Calculated properties

One impact of a neutral 15 eV Ar atom on bare monoclinic HfO2(-111) (incident along the normal, aimed at a point 0.1 Å from the highest atom, which is O, on a line that passes 0.10 Å from O at the top and 1.82 Å from Hf 0.9 Å below the top, slab at 0 K) was studied in r²SCAN+rVV10 on r²SCAN geometries (remark: not checked against measurements; one trajectory, not a mean), where its total-energy difference, final state (relaxed slab, departed species at rest) minus initial state (undisturbed slab, free projectile) equals 1.79 eV.